Computed values

- MgCdZn4O6 in C2/m, (100) surface, 6.5 Å film: GGA-PBEsol ionization potential 5.47 eV
- Ba4As2O in I4mm, (100) slab, 10.1 Å slab: r²SCAN ionization potential 2.05 eV
- SnGe3 in I-42d, (110) surface, 10.4 Å film, hydrogen-capped: mBEEF ionization potential 4.82 eV
- Mn2GeSe4 in I-42m, (101) surface, 10.1 Å film: GGA-PBEsol (remark: not the ground state) ionization potential 5.21 eV
- ilmenite-type TiZnO3, (10-11) slab, 12.5 Å slab: r²SCAN ionization potential 6.95 eV
- Hf2SnS5Se, sheet: DFT-LDA ionization potential 6.46 eV
- Ca2SiO4 in C2/c, (001) slab, 14.9 Å slab: HISS ionization potential 8.26 eV
- FrRb4H5 in Immm, (100) surface, 4.2 Å film: HSE ionization potential 3.80 eV
- CuYS2 in P3m1, (11-20) slab, 7.7 Å slab: vdW-DF-cx ionization potential 4.47 eV
- ordered W0.75Mo0.25S1.75Se0.25 in Pm, freestanding sheet, 2-layer-thick film: r2SCAN+D3(BJ) (remark: doubtful) ionization potential 5.21 eV
- V2Ga2O7 in C2/m, (010) slab, 8.5 Å slab: r²SCAN ionization potential 5.17 eV
- BiSe2 in C2/m, freestanding sheet, thickness 1 layer: rVV10 ionization potential 5.49 eV
- NaBH3 in P-1, (110) slab, 11.2 Å slab: HSE ionization potential 5.79 eV
- Sr2ZnPBi in Cmc21, (100) surface, 8.8 Å film: GGA-PBEsol ionization potential 3.45 eV
- ordered GaTe0.5S0.5 in P-3m1, freestanding sheet, 2-layer-thick film: HSE06+D3 ionization potential 5.72 eV
- RbHS in P2_1/m, (010) slab, 10.1 Å slab: HSE12s ionization potential 5.38 eV